amorphous 3:1:1 indium-gallium-zinc oxide, Zn atom (bonded to 5 O; 2.87 Å from the defect) at interstitial H (charge +1; as a hydroxyl; nearest metals Zn at 2.4 Å, Zn at 2.4 Å, In at 2.6 Å, Zn at 2.8 Å and Zn at 2.9 Å)
functional: DFT (r2SCAN)
remark: not checked against measurements; a learned potential made the glass; without the cell's charged background, about 0.2 eV higher per unit of positive charge; with the core hole its sign may differ
initial-state Zn 1s binding-energy shift (relative to its element's mean in the defect-free film): 0.31 eV
initial-state Zn 1s binding-energy shift (relative to the same atom without the defect): 0.27 eV

interstitial Cu in amorphous As₂Se₃, charge +1, mean over cells
functional: r²SCAN+rVV10 on r²SCAN geometries
remark: the same calculation in r2SCAN missed its lab check; a learned potential made the glass; the guest binds to a flaw of the glass in some cells
barrier to migrate 10 Å from its lowest site: 0.79 eV

hydroxyl-covered (0001) face of alpha-Al₂O₃ bearing 15.3 bridged OH groups per square nanometre, Hf atom (in ClHf; bonded to Cl, and to 3 O of the surface) of the adsorbed product of the step O-H* + (O)2HfCl2* → (O)3HfCl* + HCl (earlier: HfCl4 binds at O-H and loses Cl as HCl, then the grafted group loses Cl as HCl to another O-H), coverage 0.73 per nm²
functional: HSE06 ΔSCF on r²SCAN+rVV10 geometries
remark: not checked against measurements; the product may have lower forms; less sure for a transition metal in a compound
core-level Hf 4f7/2 binding-energy shift (relative to Hf bonded to 4 Cl in gaseous HfCl4): -4.11 eV

low-density a-InGaZnO₄ (ρ = 4.75 g/cm³), O atom (bonded to 1 In, 1 Ga and 1 Zn; to 2 In, 1 Ga and 1 Zn without the defect; 2.78 Å from the defect) at interstitial H (charge -1; as a hydroxyl; nearest metals Zn at 2.4 Å, In at 2.5 Å, Zn at 2.5 Å, Zn at 2.9 Å and Ga at 3.1 Å)
functional: LAK on r²SCAN geometries
remark: such values missed their lab check; a learned potential made the glass; metals trap two of the electrons, and in HSE06 such forms are almost never as stable as charge +1
quadrupole coupling C_Q of ¹⁷O: -5.06 MHz

gas-phase reaction Al(C2H5)2(EtCp) → Al(C2H5)2(CH3) + cyclo[C(CH2)CHCHCHCH]
functional: ωB97M(2)//PBE0-D3(BJ)
remark: not checked against measurements
reaction enthalpy at 298 K: 159.9 kJ/mol

SiHF⁺ + F + 2e⁻ channel in electron ionization of gaseous SiHF₂
functional: r²SCAN-D4//ωB97X-D3(BJ)
remark: not checked against measurements
thermochemical threshold energy at 0 K: 14.71 eV

trivalent Si center back-bonded to two Si atoms and one O atom near the interface of Si(001)/SiO₂/ZrO₂, 0.6 Å into the Si from interface 1, the upper (001) face of Si against SiO2
functional: hybrid DFT (HSE06)
remark: one site in one model; one charge is only metastable; this method failed its lab check
vertical level above valence band of Si (charge -1 to 0): 0.90 eV
relaxation energy after the vertical transition (charge -1 to 0): 0.45 eV
mass-weighted displacement ΔQ between the charge states (0/-1): 2.6 amu^½ Å

the reaction MoO(OH)* → MoO* + OH* on Mo/N-terminated β-Mo2N(001)
functional: rev-vdW-DF2
remark: this method puts whole depositions too far uphill
reaction energy (each species adsorbed separately): 1.34 eV

non-crystalline In-Ga oxide of metal composition In:Ga = 1:2, Ga atom (neighbours O at 1.84, 1.93, 1.93 and 1.95 Å; nearest metal Ga at 3.03 Å; 1.9 Å from the defect) at an O vacancy (charge +1; the missing O was bonded to 1 In and 2 Ga; nearest metals In at 1.9 Å, Ga at 1.9 Å, Ga at 2.3 Å, Ga at 3.1 Å and Ga at 3.7 Å)
functional: LAK on r²SCAN geometries
remark: a learned potential made the glass; this form is never the stable one in HSE06
net s spin on the atom (in its PAW sphere): 0.045 electrons
net p spin on the atom (in its PAW sphere): 0.046 electrons
net d spin on the atom (in its PAW sphere): 0.011 electrons

Si(100) 2×1 with both atoms of every dimer bearing one Cl, etch step (*Ge)2SiCl2 + HCl(g) → (*Ge)SiCl3 + *GeH (HCl breaking the Si-Ge back bond; once the site has reacted with 1 Cl2; Ge in place of two of the site's Si neighbours), 1.18 nm² cell
functional: transition-state theory on r²SCAN+rVV10
remark: this method missed its lab check on barriers; a lower path may exist; includes the strain of a crowded layer
log10 of the rate of crossing the barrier in s⁻¹ (from the gas at 1 Torr, per free site, 25 °C): -25.2
log10 of the rate of crossing the barrier in s⁻¹ (from the gas at 1 Torr, per free site, 250 °C): -13.3
log10 of the rate of crossing the barrier in s⁻¹ (from the gas at 1 Torr, per free site, 600 °C): -6.8
log10 of the rate constant of crossing the barrier in s⁻¹ (from the adsorbed state, 25 °C): -19.1
log10 of the rate constant of crossing the barrier in s⁻¹ (from the adsorbed state, 250 °C): -6.2

free pair of neutral technetium and tantalum atoms, lowest electronic state found, spin-unrestricted
functional: scalar-relativistic r²SCAN
net number of unpaired spins (1.5 Å apart): 0.00
net number of unpaired spins (1.6 Å apart): 0.00
net number of unpaired spins (1.8 Å apart): 0.00

gas-phase silylation MoO2(acac)2 + Si2H6 → MoO2(SiH3)(acac) + SiH3OC(CH3)(CHC(CH3)(O)), acac: acetylacetonate
functional: r²SCAN-D4//ωB97X-D3(BJ)
remark: not checked against measurements; part of the path wasn't followed, so the barrier may be higher
activation enthalpy at 298 K (from separated reactants, singlet path): 172.9 kJ/mol